Simulation summary

Compound & Symmetry & Theory & μ$_n$ at 600 K from AMSET [cm2/V·s] & n-type PF_max at 600 K calculated with AMSET [μW/(cm K²)] & n-type Seebeck coefficient S (10¹⁹ cm⁻³, 600 K, AMSET) [μV/K] & zT_max (n-type, 600 K, assumed κ$_{lat}$) & AMSET-calculated n-type mobility at 600 K along the axis with the second-highest mobility [cm2/V·s] & 1/τ$_{POP}$ (electrons, pure crystal, 600 K) [per ps] \\
\hline
CaBi$_2$Te$_4$ & R$\bar{3}$m, no. 166 & AMSET without the carriers' screening of phonons (r2SCAN's bands fitted to HSE06's, with spin-orbit coupling) & 114 & 3.6 & -141 & 0.17 & 164 & 96.4 \\